r2SCAN+rVV10 on rescaled r2SCAN geometries gives fluorine diffusing interstitially in gold (Au) in Fm-3m (remark: not checked against measurements) a migration barrier for diffusion in three dimensions (without zero-point energy) of 0.36 eV and a migration barrier for diffusion in three dimensions (with zero-point energy from r2SCAN) of 0.35 eV.

r2SCAN+rVV10 on rescaled r2SCAN geometries predicts that carbon diffusing interstitially in tantalum disilicide (TaSi2) in P6222 (remark: not checked against measurements) has a migration barrier for diffusion in three dimensions (without zero-point energy) of 0.81 eV and a migration barrier for diffusion in three dimensions (with zero-point energy from r2SCAN) of 0.75 eV.

PBEsol on rescaled r2SCAN geometries gives boron diffusing interstitially in tantalum(III) nitride (TaN) in P-62m (stable configuration: substitutional B on the N sublattice plus the ejected N atom) (remark: not checked against measurements) a migration barrier for diffusion in three dimensions (without zero-point energy) of 3.25 eV and a migration barrier for diffusion in three dimensions (with zero-point energy from r2SCAN) of 3.27 eV.

r2SCAN+rVV10 on rescaled r2SCAN geometries gives carbon diffusing interstitially in zirconium (Zr) in P63/mmc (remark: the same calculation in r2SCAN missed its lab check on diffusivities) a migration barrier for diffusion in three dimensions (without zero-point energy) of 2.40 eV and a migration barrier for diffusion in three dimensions (with zero-point energy from r2SCAN) of 2.37 eV.

r2SCAN predicts that nitrogen diffusing interstitially in cobalt monosilicide (CoSi) in P213 (remark: not checked against measurements) has a migration barrier for diffusion in three dimensions (without zero-point energy) of 1.07 eV and a migration barrier for diffusion in three dimensions (with zero-point energy) of 1.02 eV.

RPBE on rescaled r2SCAN geometries gives sulfur diffusing interstitially in tantalum(IV) carbide (TaC) in Fm-3m (stable configuration: substitutional S on the C sublattice plus the ejected C atom) (remark: not checked against measurements; the small cell strains the interstitial, raising its energy; the small cell strains the saddle, raising its energy) a migration barrier for diffusion in three dimensions (without zero-point energy) of 2.78 eV and a migration barrier for diffusion in three dimensions (with zero-point energy from r2SCAN) of 2.78 eV.